Computed values

At the r2SCAN level, B at the Ru(0001)/N-terminated wurtzite AlN(000-1) coincidence interface (substituting for Ru 1.6 Å from the interface plane, one solute atom per 0.76 nm², matched at 4:3 surface cells, rotated by 30°, AlN strained by 0.5% and 0.5%) (remark: not checked against measurements; an idealized interface, with no sites tried inside the AlN) shows a solute trapping energy relative to an interstitial site in bulk Ru, negative if trapped of -0.37 eV. According to RPBE, carbon at the coincidence-lattice interface between Ru(0001) and the O-terminated (0001) face of α-quartz SiO₂ (A = 0.82 nm² per solute, coincidence lattice of 13:4 surface meshes, azimuthal rotation 13.9°, SiO₂ strained by -0.9% and -0.9%) (remark: not checked against measurements; an idealized interface, with no sites tried inside the SiO2) has a solute binding energy at the most stable site relative to an interstitial site in bulk Ru, negative if bound of -1.28 eV.